HSE06+D3(BJ) run on C2H3N [P21/c] finished: lowest optical phonon at the zone centre (negative if imaginary) = 65.25 cm⁻¹
PET-MAD-S 1.6+D3(BJ) (machine-learned potential) run on beta-InSe, +2% uniaxial strain along [0001], other dimensions held finished: lowest optical phonon at the zone centre (negative if imaginary) = 15.44 cm⁻¹
SevenNet-l3i5+D3(BJ) (machine-learned potential) run on MgSnN2 [Cm] finished: lowest optical phonon at the zone centre (negative if imaginary) = 101.5 cm⁻¹
EAM (force field) run on AuAg4 [Immm] finished: lowest optical phonon at the zone centre (negative if imaginary) = 51.95 cm⁻¹
PET-OMAD-S (machine-learned potential) run on ordered AlSe0.2S0.8 [Immm] finished: lowest optical phonon at the zone centre (negative if imaginary) = 84.59 cm⁻¹
PET-MAD-S 1.6+D3(BJ) (machine-learned potential) run on ZrSO [Pnma] finished: lowest optical phonon at the zone centre (negative if imaginary) = 71.53 cm⁻¹
GGA-PBEsol run on BeCd3TeS3 [Amm2] finished: lowest optical phonon at the zone centre (negative if imaginary) = 41.30 cm⁻¹, onset of strong absorption (10 per μm) = 2.762 eV, reflectance at 589 nm = 24.04 %, refractive index at 589 nm = 2.906, extinction coefficient at 589 nm = 0.214, refractive index at 193 nm = 2.000
PET-OMat-S (machine-learned potential) run on Ca4Ir2RhPtN4 [Fmmm] finished: lowest optical phonon at the zone centre (negative if imaginary) = 62.02 cm⁻¹
GGA-PBEsol run on TiNiSi3 [Cmmm] finished: lowest optical phonon at the zone centre (negative if imaginary) = 76.68 cm⁻¹
MACE-MPA-0 (machine-learned potential) run on AgPt4Zn3 [I4/mmm] finished: lowest optical phonon at the zone centre (negative if imaginary) = 60.75 cm⁻¹
GGA-PBEsol run on MnWB [P4/mbm] finished: lowest optical phonon at the zone centre (negative if imaginary) = 136.5 cm⁻¹
r²SCAN run on TaNb2VN4 [Pmm2], at 9 GPa finished: lowest optical phonon at the zone centre (negative if imaginary) = 188.3 cm⁻¹